Computed values

Crystal & Space group & Functional & Theoretical density [g/cm^3] & Formation energy with respect to competing phases [meV/atom] & Cohesive energy (E$_{coh}$) [eV/atom] & DOS(E$_F$) [per eV per atom] \\
\hline
LuIn$_3$ & Pm-3m & DFT-r2SCAN & 9.09 & -66 & 3.30 & 0.48 \\
Ti$_7$Si$_3$N$_9$ & P3m1 & DFT-r2SCAN & 4.55 & 87 & 6.31 & 0.33 \\